Simulation summary

clean Si(001)-2×1, band of the Si-H stretch of SiH bonded to three Si (one mode per cell) at the reacting site after the step SiHCl3(g) → SiCl3* + H* (at the two atoms of one dimer (bare Si and bare Si)), 2.4 nm² cell by rev-vdW-DF2 (remark: not checked against measurements; the product may have lower forms) => IR band intensity per simulation cell (electric field along the surface normal) 8.4 km/mol
amorphous SiO2 with 4.1 OH/nm², band of the wag of CH2 bonded to C and Si (one mode per cell) at the reacting site after the step O-H* + Si(nPr)Cl3 → O-Si(nPr)Cl2* + HCl, slab model with a cell area of 1.5 nm² by DFT (PBEsol) (remark: not checked against measurements; one small patch, and a learned potential made the glass; the product may have lower forms) => IR band intensity per simulation cell (electric field along the surface normal) 25 km/mol